| Compound | Space group | Theory | Result |
|---|---|---|---|
| Ni3 Sr2 Zn2 | C2/m | r²SCAN | interband imaginary permittivity ε″ at 3 eV 8.3; interband imaginary permittivity ε″ at 5 eV 3.0 |
| CaScNi2Ga | Imm2 | r²SCAN | interband imaginary permittivity ε″ at 0.5 eV 49; interband imaginary permittivity ε″ at 0.75 eV 37; interband imaginary permittivity ε″ at 1 eV 22; interband imaginary permittivity ε″ at 1.25 eV 20; interband imaginary permittivity ε″ at 1.5 eV 18; interband imaginary permittivity ε″ at 2 eV 17 |
| Ag5 Sc6 Zn1 | Cmmm | r²SCAN | orbital-resolved DOS at EF for Sc 3d (eV⁻¹ per Sc atom) 0.90; orbital-resolved DOS at EF for Ag 4d (eV⁻¹ per Ag atom) 0.063; orbital-resolved DOS at EF for Zn 3d (eV⁻¹ per Zn atom) 0.013 |
| Mg4AgIn5 | P4/mmm | r²SCAN | number of 4d electrons per silver atom in filled states 9.8; occupied Ag 4d band center relative to the Fermi level -5.24 eV; number of 5s electrons per indium atom in filled states 1.4; occupied In 5s band center relative to the Fermi level -5.46 eV; number of 5p electrons per indium atom in filled states 2.7; occupied In 5p band center relative to the Fermi level -3.12 eV |
| Bi2 Cl1 Se1 | R3̄m | r2SCAN+rVV10 | DOS at EF with SOC 0.11 per eV per atom |
| Mn3 Si2 V3 | R32 | r²SCAN | Curie-Weiss temperature θCW -1480 K |
| Ag6 Ga5 Zn1 | C2/m | r²SCAN | density 8.72 g/cc |
| TlMnNpBr6 | P-31c | r2SCAN+U+rVV10 | Mn–Br nearest-neighbor distance 2.70 Å; Np–Br nearest-neighbor distance 2.90 Å; Tl–Br nearest-neighbor distance 3.26 Å |